Computed values

Formula & Space group & System & Theory & Remark & Result \\
\hline
neutral Na atom interacting with a neutral Ti atom in vacuum & - & lowest state found, referenced to the free atoms & scalar-relativistic r2SCAN & not checked against measurements; r2SCAN's free Ti atom has a configuration that isn't the lowest in CCSD(T) & interatomic potential at 1.3 Å 17.19 eV; interatomic potential at 1.4 Å 11.32 eV; interatomic potential at 1.5 Å 7.554 eV; interatomic potential at 1.6 Å 5.128 eV; interatomic potential at 1.8 Å 2.444 eV; interatomic potential at 2 Å 1.103 eV \\
clean Ru(0001) surface & - & reaction [C4H9S]* + Hf(MeCp)2Me(OMe) → Me* + [C4H9S]Hf(MeCp)2(OMe) (Hf(MeCp)2Me(OMe) = methoxo(methyl)bis(methylcyclopentadienyl)hafnium) at a full inhibitor layer of butanethiol (bound by BuSH → C4H9S* + ½ H2; 5.7 per nm²), less one molecule per cell,, 1.57 nm² supercell, gas pressure 10 Pa & transition-state theory on r2SCAN+rVV10 & not checked against measurements; from a constrained structure, not a true saddle; the final products' energy is unknown; with estimated vibrations & log10 of the site-normalised net rate (s⁻¹) at 150 °C, parallel reactions not considered -40.2; log10 of the site-normalised net rate (s⁻¹) at 250 °C, parallel reactions not considered -33.4; log10 of the site-normalised net rate (s⁻¹) at 350 °C, parallel reactions not considered -28.7 \\
monoclinic hafnium oxide & P21/c & B atom occupying a Hf lattice site (B_Hf), charge 0, spin 1/2, about C1 symmetry, nucleus: Hf with 7 O at 2.03 to 2.23 Å, 2.23 Å from the atom with the most spin & PBEsol on HSE06 geometries & the isotropic part lacks core polarization & A_iso(¹⁷⁷Hf) -9.38 MHz; ¹⁷⁷Hf anisotropic hyperfine parameter b (A∥ = a + 2b) -0.48 MHz \\
the gas-phase ion-pair formation e⁻ + Zn(OiPr) → Zn⁺ + OiPr⁻ + e⁻ & - & - & PBE0-D3(BJ)//ωB97X-D3(BJ) & not checked against measurements & thermochemical threshold at 0 K 8.88 eV \\
a-InGaZnO (In:Ga:Zn = 1:4:1) & - & Ga atom (bonded to 5 O; to 6 O without the defect; 2.17 Å from the defect) at an O vacancy holding one H (charge +1; as H on metal; the missing O was bonded to 3 Ga; nearest metals Ga at 1.8 Å, Ga at 2.0 Å, Ga at 2.2 Å, Ga at 3.1 Å and Zn at 3.1 Å) & DFT-r2SCAN & such values missed their lab check; a learned potential made the glass & gallium-71 quadrupolar coupling C_Q -21.1 MHz; EFG asymmetry parameter η 0.41 \\
ScIr3B & Pm-3m & cell and coordinates from the r²SCAN meta-GGA & DFT-PBEsol & - & ⟨v_F⟩ 4.60 ×10⁵ m/s \\
an adlayer of atomic C on Al/Co-terminated CoAl(110) & - & 0.91 nm² cell & rev-vdW-DF2 & - & Φ at 6.6 adsorbates per nm² 5.21 eV; mean Bader partial charge summed over each adsorbate, at 6.6 adsorbates per square nanometer -1.19 e \\
C (carbon) & Fd-3m & Li at a substitutional site (Li_C), defect charge +1, 2S = 2, Li in a relaxed off-centre position, n_def = 1×10²⁰ cm⁻³, BTE-RTA at 300 K, phonon-carrier scattering not included & r2SCAN + T-matrix and Boltzmann transport & this method missed its lab check on dopants that give free carriers; leaves out scattering by the defect's spin or reorientation; rough, as an atom is too loosely held to be harmonic & frequency at which the cumulative κ_L reaches 50% of its total 5.9 THz; MFP at the 50% point of the phonon thermal conductivity accumulation function 1100 nm \\
clean W(110) surface & - & reaction MoF6 → MoF5* + F* at a full inhibitor layer of bis(dimethylamino)dimethylsilane (bound by SiMe2(NMe2)2 → SiC4H12N* + C2H6N*; 1.3 per nm²), 1.48 nm² supercell, gas pressure 10 Pa & transition-state theory on rev-vdW-DF2//r2SCAN+rVV10 & not checked against measurements; an unconfirmed saddle; other bonds change too; the inhibitors move aside, over an unknown barrier; with estimated vibrations & log10 of the first-order rate constant for reaction of the adsorbed species, in s⁻¹, at 400 °C 12.5 \\
aqueous deprotonation reaction [Pd(OH)(H2O)3]⁺ → [Pd(OH)2(H2O)2] + H⁺ & - & - & ωB97M-V/C-PCM//B3LYP-D4 with no outer waters and a literature proton hydration energy & the same calculation in ωB97M-V/SMD missed its lab check & acid dissociation constant (pKa) at 25 °C 1.4 \\
clean Mo(110) surface & - & Hf atom (in C11H13Hf; bonded to H and 11 C, and to 3 Mo of the surface) of reacted HfCp2Me2 (split into C11H13Hf (on Mo) and CH3 (on Mo)), at a coverage of 0.89/nm² & r2SCAN ΔSCF on r2SCAN+rVV10 geometries & not checked against measurements; other products may be lower; less sure for a transition metal in a compound & core-level Hf 4f7/2 binding-energy shift (relative to Hf bonded to 12 C in gaseous HfCp2Me2, after adding the adsorbate-free surface's work function) -0.87 eV; initial-state part of the Hf 4f7/2 shift (relative to Hf bonded to 12 C in gaseous HfCp2Me2, after adding the adsorbate-free surface's work function) 1.64 eV; final-state (screening) part of the Hf 4f7/2 shift (relative to Hf bonded to 12 C in gaseous HfCp2Me2, after adding the adsorbate-free surface's work function) -2.51 eV \\
H-terminated Si(110) (apart from the reaction site) & - & band of the torsion of SiH bonded to Si (mixed with the bend of H bonded to two Si; one mode per cell) at the reacting site after the step SiH3* → SiH* + H2(g) (at two bonded surface atoms (Si-SiH3 and Si-H)), slab model with a cell area of 1.3 nm² & DFT-PBEsol & the product may have lower forms & harmonic vibrational frequency 476 1/cm \\